Crystal & Case & Theory & Remark & Result \\
\hline
gas-phase reaction Ir(iPr-amd)(cod) + NH3 → Ir(NH2)(cod) + HiPr-amd & cod: 1,5-cyclooctadiene, iPr-amd: N,N'-diisopropylacetamidinato & ωB97M-V//PBE0-D3(BJ) & not checked against measurements; a species has a lower, rearranged form & ΔH(298 K) of reaction 159.6 kJ/mol; ΔG (298 K, 1 bar) 138 kJ/mol; ΔG (500 K, 1 bar) 123 kJ/mol; ΔG (700 K, 1 bar) 107 kJ/mol \\
gas-phase reaction AlMe2(NEtMe) → AlMe2(NHMe) + C2H4 & - & CCSD(T)//PBE0-D3(BJ) & not checked against measurements & ΔH(298 K) of reaction 72.3 kJ/mol \\
the gas-phase abstraction Zn(C2H5)2 + H → Zn(C2H4)(C2H5) + H2 & - & PW6B95-D3(BJ)//ωB97X-D3(BJ) & - & molar reaction enthalpy Δ$_{r}$H at T = 298 K -49.3 kJ/mol \\
the gas-phase reaction Al(N(CH3)2)2Br → Al(N(CH3)2)2 + Br & - & r2SCAN-D4//PBE0-D3(BJ) & not checked against measurements & enthalpy change for the reaction at 298 K 429.6 kJ/mol \\
the gas-phase reaction Al(iPr-amd)I2 → Al(CH3CH(CH3)NC(CH3)NCHCH3)I2 + CH3 & iPr-amd: N,N'-diisopropylacetamidinate & ωB97M(2)//PBE0-D3(BJ) & not checked against measurements & enthalpy change for the reaction at 298 K 339.1 kJ/mol \\
gas-phase reaction Co(iPr-dad)2 → Co(CH3CH(CH3)NCHCHNCHCH3)(iPr-dad) + CH3 & iPr-dad: 1,4-diisopropyl-1,4-diazabutadiene & ωB97M-V//PBE0-D3(BJ) & not checked against measurements; spin-contaminated & enthalpy change for the reaction at 298 K 222.3 kJ/mol \\
gas-phase reaction Sb(NMe2)3 + H2O → Sb(NMe2)2(OH) + HNMe2 & - & CCSD(T)//PBE0-D3(BJ) & not checked against measurements & ΔH(298 K) of reaction -21.9 kJ/mol \\
gas-phase reaction MeCpH → cyclo[C(CH2)CH2CHCHCH] + H & MeCpH: 1-methylcyclopentadiene & PBE0-D3(BJ) & not checked against measurements & enthalpy change for the reaction at 298 K 323.9 kJ/mol; reaction entropy ΔS at T = 298 K and p = 1 bar 112 J/(mol K) \\
the gas-phase oxidative addition Rh(EtCp) + SiH4 → RhH(EtCp)(SiH3) & - & PW6B95-D3(BJ)//ωB97X-D3(BJ) & the same calculation in ωB97M-V missed its lab check on transition metals' reaction enthalpies & molar reaction enthalpy Δ$_{r}$H at T = 298 K -191.1 kJ/mol \\
the gas-phase ligand exchange MoCl5 + AlH3 → MoHCl4 + AlH2Cl & - & r2SCAN-D4//ωB97X-D3(BJ) & not checked against measurements & molar reaction enthalpy Δ$_{r}$H at T = 298 K -96.8 kJ/mol \\
the gas-phase addition WO2Cl2 + HCl → WO(OH)Cl3 & - & CCSD(T)//ωB97X-D3(BJ) & not checked against measurements & molar reaction enthalpy Δ$_{r}$H at T = 298 K -20.1 kJ/mol \\
gas-phase reaction Co(acac)(CO)2 + NH3 → Co(NH2)(CO)2 + Hacac & acac: acetylacetonato & PBE0-D3(BJ) & not checked against measurements; a ground state's spin is unsure & ΔH(298 K) of reaction 128.5 kJ/mol; reaction entropy ΔS$_{r}$ (298 K, 1 bar) 50 J/(mol K) \\